Computed values

At the r2SCAN level, a carbon dopant on an oxygen site (C_O) in bromellite (beryllium monoxide) (remark: the spin is unsure; this charge state isn't settled) shows an on-site magnetic moment of C in the +3 charge state, integrated over the PAW sphere of 0.42 Bohr magnetons, an on-site magnetic moment of C in the +1 charge state, integrated over the PAW sphere of 1.25 Bohr magnetons, an on-site magnetic moment of C in the 0 charge state, integrated over the PAW sphere of 0.80 Bohr magnetons and an on-site magnetic moment of C in the -1 charge state, integrated over the PAW sphere of 0.38 Bohr magnetons.
At the transition-state theory on r²SCAN+rVV10 level, the reaction Mo(NtBu)2(NMe2)2 → Mo(NtBu)(NMe2)2* + NtBu* (Mo(NtBu)2(NMe2)2 = bis(tert-butylimido)bis(dimethylamido)molybdenum) at a full inhibitor layer of acetic acid (bound by AcOH → C2H3O* + O* + ½ H2; 3.9 per nm²) on Mo (110), bare (1.54 nm² surface unit cell, gas-phase pressure of 10 Pa) (remark: not checked against measurements; an unconfirmed saddle; the inhibitors move aside, over an unknown barrier; with estimated vibrations) shows an Arrhenius activation energy of the surface reaction starting from the adsorbed state at 250 °C of 1.36 eV, a lg(A/s⁻¹) for the forward reaction of the adsorbed reactant, T = 250 °C of 9.5, a log10 of the surface reaction rate constant relative to the adsorbed state, k in s⁻¹, T = 250 °C of -3.6, a log10 of the reverse rate constant in s⁻¹ at 250 °C of -0.6 and a log10 of forward reaction events per site per second at 250 °C, disregarding the reverse reaction of -10.5.
According to r²SCAN ΔSCF, the nearest metal to an H on metal at an O vacancy holding one H (charge +1) in amorphous In-Ga oxide (In:Ga = 3:1) (remark: not checked against measurements; a learned potential made the glass; some sites include a lasting rearrangement of the glass) has a 1σ spread of the In 3d core-level binding-energy shift over 5 sites where that atom is In of 0.11 eV.
According to ωB97M-V//ωB97X-D3(BJ), the gas-phase dissociative ionization e⁻ + InMeF2 → InF2 + CH3⁺ + 2 e⁻ (remark: not checked against measurements) has an E_th (thermochemical, 0 K) of 12.49 eV.